DFT results

MgSiPAs [Cc], (010) surface, 4.1 Å film | HISS (remark: doubtful: it includes the strain energy of another functional's geometry) | surface energy γ: 0.73 J/m²
lithium azide (LiN3) [C2/m], (010) surface, 8.2 Å film | HISS (remark: doubtful: it includes the strain energy of another functional's geometry) | surface energy γ: 0.17 J/m²